Sc3Ga2AlN6 in Cm (at 16 GPa) was studied in DFT (LDA), where its calculated smallest valence-to-conduction band gap at the same k-point equals 2.113 eV.
Within PET-OMat-S (machine-learned potential), YScAlN3 in #44 (under uniaxial strain of +3.6% in the [001] direction) is found to have a volume of 12 Å³/atom.